Simulation summary

Crystal; Space group; System; Method; Remark; Formation energy [eV]
Y2Ga2AlInN6; P1; neutral Y vacancy (site 1 of 2), 36-atom cell, from the pure elements; DFT (PBE); -; 8.45
rhombohedral Li2O6SbTa; R3; neutral Li-site vacancy (V_Li) (site 1 of 2), vs. pure elements, 40 atoms/cell; PW91; doubtful: it includes the strain energy of another functional's geometry; 5.29
hexagonal AlC4SiZr6; P-6m2; neutral Zr-site vacancy (V_Zr) (site 2 of 3), vs. pure elements, 36 atoms/cell; PET-OMat-S (machine-learned potential); -; 4.70
rhombohedral ordered Mg0.5Zn0.5O; R-3m; neutral Mg-site vacancy (V_Mg), -1.6% biaxial strain in the (0001) plane (cubic {111}), 28-atom supercell, referenced to the pure elements; DFT (PBE); -; 6.94